{"formula": "baddeleyite-type HfO2", "case": "complex formed by nitrogen at the oxygen position and a missing oxygen atom, at O sites with 3 Hf neighbors (average 2.08 Å) and 3 Hf neighbors (average 2.08 Å), spin moment 0 μB in the +3 charge state and 1 μB in the +2 charge state, with the +2 charge state in a metastable structure", "xc": "HSE06", "remark": "one charge is never the lowest (negative U); such values missed their lab check", "reorganisation energy λ for q = +3, starting at the q = +2 equilibrium geometry [eV]": 1.23, "HR factor, q = +3, starting at the q = +2 geometry": 42, "accepting-mode phonon energy ħΩ for charge state +3, along the +3/+2 configuration coordinate [meV]": 25, "reorganisation energy λ for q = +2, starting at the q = +3 equilibrium geometry [eV]": 1.19, "HR factor, q = +2, starting at the q = +3 geometry": 40, "accepting-mode phonon energy ħΩ for charge state +2, along the +3/+2 configuration coordinate [meV]": 25}
{"formula": "interstitial hydrogen in amorphous SnO2", "case": "EF at CBM, ½H2 as reference state, 156-atom structure no. 4", "xc": "r2SCAN", "remark": "a learned potential made the glass; the activation energy is too high, to judge by measurements on In-Ga-Zn oxides", "E_f + Em (lowest formation energy, long-range migration barrier), q = +1 [eV]": -0.77}
{"formula": "ordered Hf0.5Zr0.5O2", "sg": "Pc", "case": "complex formed by magnesium at the hafnium position and the hydrogen interstitial, total spin moment of 0 μB in the +1 charge state and 1 μB in the 0 charge state", "xc": "r2SCAN", "remark": "one charge is never the lowest (negative U); one vibration describes it poorly; the host also self-traps holes; such barriers missed their lab check, and real ones can be far lower", "classical hole trapping barrier from configuration-coordinate potential energy curves, defect charge 0 before capture [eV]": 0.61}
{"formula": "an O vacancy with added H near the interface of monoclinic HfO2(001) on amorphous SiO2", "case": "5.9 Å into the monoclinic HfO2 from interface 1", "xc": "HSE06", "remark": "one site in one model; includes a wider rearrangement of the stack; its depth differs with its charge; this method missed its lab check", "thermodynamic transition level ε(+1/-1) referenced to the valence band maximum of monoclinic HfO2 [eV]": 5.17}
{"formula": "hydrogen interstitial close to the amorphous La2O3/amorphous SiO2 interface", "case": "depth of 5.3 Å in amorphous La2O3 from interface 2, 1 O neighbor(s) in charge state +1, 3 La neighbor(s) in charge state -1, EF = E_VBM of a-La2O3, referenced to molecular H2", "xc": "r2SCAN", "remark": "one site in one model; not converged with the cell's size; not checked against measurements", "defect formation energy E_f for q = -1 [eV]": 2.44}
{"formula": "low-cristobalite SiO2(101) surface with 4.9 Cl per 100 Å²", "case": "etch step (*O)SiCl3 + Cl2(g) → *OCl + SiCl4(g) (Cl2 breaking the last Si-O back bond; once the site has reacted with 2 HCl), A_cell = 1.63 nm²", "xc": "HSE06-D3(BJ)//r²SCAN+rVV10", "remark": "not checked against measurements", "ΔE_ads prior to reaction (< 0 when bound) [eV]": -0.29, "energy of the separated products relative to the separated reactants [eV]": 1.48, "ΔE_rxn from isolated reactants to adsorbed products (before desorption) [eV]": 1.12, "desorption energy E_des of the volatile product [eV]": 0.36}
{"formula": "monoclinic ZrO2", "sg": "P21/c", "case": "Nb on Zr's site next to interstitial F, charge -2, spin 1, about C1 symmetry, nucleus: Zr with 7 O at 2.08 to 2.25 Å, 3.51 Å from the atom with the most spin", "xc": "HSE06", "remark": "hardly checked against measurements for such a metal; the isotropic part lacks core polarization", "⁹¹Zr anisotropic hyperfine coupling constant b (A∥ = a + 2b) [MHz]": -0.29}
{"formula": "reaction AlH3(N(CH3)3)* → AlH2(N(CH3)3)* + H* on Al-terminated θ-CuAl2(001) precovered with 1.1 hfac per nm²", "case": "1.83 nm² cell, hfac: hexafluoroacetylacetonate", "xc": "rev-vdW-DF2", "Al-H bond length in the transition state (breaking bond) [Å]": 2.62, "ν_imag of the transition state (magnitude, slab frozen) [cm^-1]": 400, "net charge on the adsorbate at the saddle point (Bader partitioning) [e]": -0.79, "zero-point vibrational energy correction to the forward reaction barrier [eV]": -0.05}
{"formula": "the reaction cyclo[CH(SiCl2)CHCHCHCH]* → cyclo[CH(SiCl)CHCHCHCH]* + Cl* on Si/Ti-terminated Ti5Si3(0001)", "xc": "harmonic transition-state theory on optB88-vdW//rev-vdW-DF2", "remark": "the same calculation in rev-vdW-DF2 missed its lab check on barriers; the program warned about an electronic state; the path may rise further; only an estimate, as no saddle converged", "log10 of the reverse rate constant in s⁻¹ at 300 °C, per site at unit coverages": 4.2}
{"formula": "monoclinic (P21/c) Hf0.5Zr0.5O2 with Y on 3.12% of the cation sites and H on 1.56% of the anion sites", "case": "stress-free, one quasi-random Zr16Hf15YO63H cell", "xc": "PBEsol", "remark": "not checked against measurements", "relative energy (polar Pca2_1 phase = 0) [meV per formula unit]": -52.7}
{"formula": "Si•(O₂Si) dangling bond near the Si(110)/SiO2 boundary", "case": "1.4 Å into the amorphous SiO2 from interface 1, total charge 0, reaction: Si-H + HCl → Si-Cl + H2", "xc": "r2SCAN", "remark": "one path at one site in one model; not checked against measurements", "ΔEIS relative to a lone neutral passivated DB and HCl gas [eV]": 0.31, "saddle-point energy measured from the neutral passivated site and a gas-phase HCl molecule at infinite separation [eV]": 1.58, "energy of the separated products relative to the separated reactants [eV]": -0.45}
{"formula": "diamond-cubic Ge", "sg": "Fd-3m", "case": "substitutional copper impurity, at the measured lattice, charge 0, spin 1/2, about Cs symmetry, nucleus: Ge with 4 Ge at 2.45 to 2.47 Å, 6.12 Å from the atom with the most spin, mean of 4 alike", "xc": "HSE06", "remark": "probably depends on the cell's size; sensitive to the k-mesh; the isotropic part lacks core polarization", "⁷³Ge isotropic HF parameter a [MHz]": -2.58, "⁷³Ge axial hyperfine parameter b (defined by A∥ = a + 2b) [MHz]": -1.19}